AgAlTe2 (silver aluminium telluride) (I-42d) was studied in HSE06 with spin-orbit coupling where it matters, at 300 K, where its HSE06 hole DOS mass equals 0.49 mₑ.
Ta2AsS10 (P2_12_12) was studied in HSE06, where its HSE06 hole DOS mass equals 7.03 mₑ, its p-type Fermi surface complexity factor calculated with the HSE06 hybrid functional equals 3.5, its mh* in the lightest direction (HSE06) equals 1.42 mₑ, its min[E_VB1(k) − E_VB2(k)] for the top two valence bands near the VBM (HSE06) equals 0.00 eV, its assured hole complexity factor calculated with the HSE06 hybrid functional equals 3.0 and its assured DOS mass md* for holes from HSE06 equals 5.18 mₑ.
KGaSb4 (Pnma) was studied in HSE06 with spin-orbit coupling where it matters, at 300 K, where its HSE06 hole DOS mass equals 0.45 mₑ.
Within HSE06 with spin-orbit coupling where it matters, at 300 K, Zn2BeO3 (Imm2) is found to have a HSE06 hole DOS mass of 2.01 mₑ and an n-type DOS effective mass md* at the HSE06 level of 0.33 mₑ.
MgBe2P2 (P-3m1) was studied in HSE06 with spin-orbit coupling where it matters, at 300 K, where its HSE06 hole DOS mass equals 0.70 mₑ.
Within HSE06 with spin-orbit coupling where it matters, at 300 K, Mg2CdSe3 (Cc) (carriers: holes) is found to have a HSE06 hole DOS mass of 1.49 mₑ.
Ba3Ga3TaSi2O14 (P321) (carriers: holes) was studied in HSE06 with spin-orbit coupling where it matters, at 300 K, where its HSE06 hole DOS mass equals 7.27 mₑ.
Within HSE06, ThPtSn (F-43m) is found to have a HSE06 hole DOS mass of 1.22 mₑ, a p-type Fermi surface complexity factor calculated with the HSE06 hybrid functional of 4.0, a mh* in the lightest direction (HSE06) of 0.49 mₑ, a HSE06 hole effective mass along the heaviest direction of 0.49 mₑ, a min[E_VB1(k) − E_VB2(k)] for the top two valence bands near the VBM (HSE06) of 0.00 eV and an assured hole complexity factor calculated with the HSE06 hybrid functional of 1.9.
HgInAsSe (R3m) was studied in HSE06 with spin-orbit coupling where it matters, at 300 K, where its HSE06 hole DOS mass equals 0.31 mₑ.
Within HSE06 with spin-orbit coupling where it matters, at 300 K, MgSnP2 (I-42d) is found to have a HSE06 hole DOS mass of 0.66 mₑ.
Within HSE06 with spin-orbit coupling where it matters, at 300 K, HgZnO2 (R-3m) is found to have a HSE06 hole DOS mass of 5.48 mₑ and an n-type DOS effective mass md* at the HSE06 level of 0.40 mₑ.
Within HSE06, GaAlP2 (P-4m2) is found to have a HSE06 hole DOS mass of 0.96 mₑ, a p-type Fermi surface complexity factor calculated with the HSE06 hybrid functional of 2.1, a mh* in the lightest direction (HSE06) of 0.57 mₑ, a HSE06 hole effective mass along the heaviest direction of 0.62 mₑ, a min[E_VB1(k) − E_VB2(k)] for the top two valence bands near the VBM (HSE06) of 0.02 eV and an assured hole complexity factor calculated with the HSE06 hybrid functional of 2.1.